Compound; System; Functional; Remark; Log10 of the rate constant of the reaction from the adsorbed state in s⁻¹ (250 °C)
amorphous Al₂O₃ film surface with an areal OH density of 7.2/nm²; "reaction [C5H7O2]* + Mo(NtBu)2(NMe2)2 → NMe2* + [C5H7O2]Mo(NtBu)2(NMe2)* (Mo(NtBu)2(NMe2)2 = bis(tert-butylimido)bis(dimethylamido)molybdenum) at a full inhibitor layer of acetylacetone (enol) (bound by Hacac + OH* → C5H7O2* + H2O; 3.6 per nm²), less one molecule per cell,, 1.11 nm² supercell, gas pressure 10 Pa"; transition-state theory on ωB97M-V//r2SCAN+rVV10; "not checked against measurements; a lower path may exist; crowded by its periodic images; one patch of a glass that a learned potential made; the slab has a lower form; with estimated vibrations"; -16.5